Computed values

PBE gives a freestanding sheet of cupric selenide (space group #129) (3 layers) a calculated band gap of 0.0 eV. PBEsol gives a (11-20) slab of ordered Mg0.25Cd0.5Zn0.25S (space group #156) (4.0 Å film) a calculated band gap of 2.8 eV. RPBE predicts that SrHg (space group #221) has a calculated band gap of 0.0 eV. PBEsol gives the (100) surface of Sc3Ga2N5 (space group C2/m) (18.0 Å film) a calculated band gap of 0.9 eV. Measurements on bulk ZrAl3 (tetragonal, I4/mmm) find a band gap of 0 eV (a metal, no gap). PBE gives a (100) slab of D022 zirconium trialuminide (7.9 Å film) a calculated band gap of 0.0 eV. LDA predicts that Zr2O2STe (space group #4) has a calculated band gap of 1.4 eV. PBE gives a (11-20) slab of GeSiCSn (space group #160) (9.3 Å film) a calculated band gap of 0.0 eV. As measured, bulk NiWO4 (wolframite, P2/c) has a band gap of 2.97 eV. PBEsol predicts that a (001) slab of monoclinic nickel tungsten oxide (7.4 Å film) has a calculated band gap of 0.3 eV. revPBE gives a (111) slab of NaTl-type LiZn (17.8 Å film) a calculated band gap of 0.0 eV. LDA (VWN) gives a (111) slab of VZn3 (space group #221) (8.7 Å film) a calculated band gap of 0.0 eV. r2SCAN predicts that a (0001) slab of Sr3CrN3 (space group #176) (13.1 Å film) (remark: doubtful) has a calculated band gap of 0.0 eV. In the lab, bulk Al2O3 (θ, C2/m) shows a band gap of 7.4 eV. PBE predicts that a (110) slab of θ-aluminum(III) oxide (11.4 Å film) has a calculated band gap of 3.3 eV. In experiments on SnO2 (P42/mnm), the band gap is 3.7 eV (n-type). HSE06@PBE predicts that a (100) slab of tin(IV) oxide (space group #87) (16.2 Å film) has a calculated band gap of 2.0 eV. Experiment gives bulk ZnO (wurtzite, P63mc) a band gap of 3.44 eV (direct, low temperature). HSE06@PBE gives a (10-10) slab of wurtzite zinc monoxide (5.6 Å film) a calculated band gap of 3.0 eV. PBEsol predicts that a (001) slab of TiRuGe (space group #129) (12.1 Å film) has a calculated band gap of 0.0 eV. Experiment gives bulk CuGaTe2 (chalcopyrite, I-42d) a band gap of 1.24 eV. PBEsol predicts that the (110) surface of chalcopyrite CuGaTe2 (space group I-42d) (4.2 Å film) has a calculated band gap of 1.2 eV. HSE06@PBE predicts that a (010) slab of ordered Mg0.75Zn0.25O (space group #12) (7.5 Å film) has a calculated band gap of 3.0 eV. PBEsol0 gives ordered PbTe0.25Se0.75 (space group #160) a calculated band gap of 1.7 eV. revPBE gives Sn3Ge3P2N6 (space group P-6) a calculated band gap of 0.0 eV. HSE06 predicts that ordered MoPtS0.5Se2Te1.5 (space group #6) has a calculated band gap of 0.0 eV. rev-vdW-DF2 gives GeSb2Se4 (space group #160) a calculated band gap of 0.3 eV. PBE predicts that the (010) surface of WGeSi (space group Cmmm) (4.0 Å film) has a calculated band gap of 0.0 eV. HSE06 gives the (110) surface of Cs2Ga2Br3Cl3 (space group Fmm2) (15.0 Å film) a calculated band gap of 1.7 eV. PBE0@PBE predicts that BiAlO3 (space group #160) has a calculated band gap of 4.7 eV. HSE06@PBE gives a freestanding sheet of Bi3SbTe6 (space group #8) (3 layers) a calculated band gap of 0.6 eV. PBE gives YInN2 (space group #156) a calculated band gap of 0.7 eV. r2SCAN predicts that a (110) slab of germanium (space group #206) (9.8 Å film, hydrogen-capped) (remark: doubtful: the gap is so narrow that the bands may be crossed or inverted) has a calculated band gap of 0.1 eV. HSE06 predicts that HfZrTi2O8 (space group I-4m2) has a calculated band gap of 5.0 eV. Experimentally, bulk CoB (Pnma) has a band gap of 0 eV (a metal, no gap). RPBE gives a (001) slab of cobalt monoboride (space group #62) (5.8 Å film) a calculated band gap of 0.0 eV. r²SCAN+D3(BJ) gives a freestanding sheet of BiSbTe3 (space group #160) (2 layers) a calculated band gap of 0.6 eV. HSE06@PBE predicts that zirconium oxide sulfide (space group #198) has a calculated band gap of 3.8 eV. PBEsol gives a (110) slab of CoAl7 (space group #10) (9.6 Å film) a calculated band gap of 0.0 eV.